{"formula": "(010) CaYO₂Cl surface", "sg": "C2/m", "case": "3.9 Å film", "xc": "r2SCAN+D3(BJ)-ATM", "electron affinity [eV]": 1.59}
{"formula": "(100) GaP surface", "sg": "P4₂/mnm", "case": "13.3 Å film", "xc": "DFT-PBEsol", "electron affinity [eV]": 4.04, "observed": "GaP (F-43m): electron affinity 3.4 eV ((100) face, cleaned and annealed surface, UV photoemission)"}
{"formula": "(112̄0) Hg₂ZnSe₃ surface", "sg": "P3m1", "case": "4.2 Å film", "xc": "DFT-HSE06", "electron affinity [eV]": 3.78}
{"formula": "TeSe₂", "sg": "C2/m", "case": "2D sheet, 2 layers", "xc": "rVV10", "electron affinity [eV]": 4.42}
{"formula": "(010) CdGa₄Bi₄S surface", "sg": "R3m", "case": "4.4 Å film", "xc": "DFT-PBEsol", "electron affinity [eV]": 3.70}
{"formula": "(100) Cd₂Zn₃S₄Se surface", "sg": "Imm2", "case": "7.9 Å film", "xc": "DFT-HSE06", "electron affinity [eV]": 3.63}
{"formula": "Sr2ZnPAs", "case": "(100) film, about 14 Å thick (on the ordered crystal's own axes), with N for the outermost P", "xc": "DFT-PBEsol", "electron affinity [eV]": 2.24}
{"formula": "Ge3Si", "sg": "P21/m", "case": "(010) surface, 11.8 Å film, hydrogen-capped", "xc": "DFT-HSE06", "electron affinity [eV]": 3.17}
{"formula": "(010) orthorhombic BeSiN₂ surface", "case": "11.5 Å film", "xc": "HLE17", "electron affinity [eV]": 3.63}
{"formula": "(010) InGaAlP₃ surface", "sg": "Cc", "case": "11.9 Å film", "xc": "DFT-r2SCAN", "electron affinity [eV]": 3.93}
{"formula": "(101̄0) beta-Ca₃N₂ surface", "case": "5.3 Å film", "xc": "DFT-r2SCAN", "electron affinity [eV]": 2.30}
{"formula": "(100) SrCaTe₄ surface", "sg": "P4/nbm", "case": "10.3 Å film", "xc": "DFT-HSE06", "electron affinity [eV]": 3.60}
{"formula": "Li2TlCl3", "sg": "Immm", "case": "(010) surface, 10.2 Å film", "xc": "r2SCAN+SOC", "electron affinity [eV]": 2.87}
{"formula": "(101̄0) Ba₃Se₂Po surface", "sg": "P3̄m1", "case": "4.1 Å film", "xc": "r2SCAN+D3(BJ)-ATM", "electron affinity [eV]": 2.10}
{"formula": "(100) Pb₂CdS₃ surface", "sg": "Imm2", "case": "10.6 Å film", "xc": "DFT-PBEsol", "electron affinity [eV]": 4.13}
{"formula": "(100) Mg₅Se₄Te surface", "sg": "I4̄m2", "case": "8.6 Å film", "xc": "HSE12s", "electron affinity [eV]": 3.19}
{"formula": "In2Al2S3Se", "case": "sheet", "xc": "DFT-r2SCAN", "electron affinity [eV]": 3.89}
{"formula": "GeSi5", "sg": "P21/m", "case": "(010) surface, 7.7 Å film, hydrogen-capped", "xc": "DFT-r2SCAN", "electron affinity [eV]": 3.39}
{"formula": "InSiTe3", "sg": "P-31m", "case": "sheet, 2 layers", "xc": "r2SCAN+D3(BJ)", "electron affinity [eV]": 4.49}
{"formula": "(010) Al₂NP surface", "sg": "Cm", "case": "6.9 Å film", "xc": "HISS", "electron affinity [eV]": 3.33}
{"formula": "(112̄0) Ga₄AlPSb₄ surface", "sg": "R3m", "case": "4.2 Å film", "xc": "DFT-r2SCAN", "electron affinity [eV]": 3.75}
{"formula": "(100) Cd₄ZnTe₅ surface", "sg": "I4̄", "case": "10.1 Å film", "xc": "DFT-r2SCAN", "electron affinity [eV]": 3.95}
{"formula": "IrSbS", "sg": "Pca21", "case": "(100) surface, 9.0 Å film", "xc": "DFT-r2SCAN", "electron affinity [eV]": 4.70}
{"formula": "(001) CsAgCl₂ surface", "sg": "Cmcm", "case": "11.1 Å film", "xc": "DFT-PBEsol", "electron affinity [eV]": 2.76}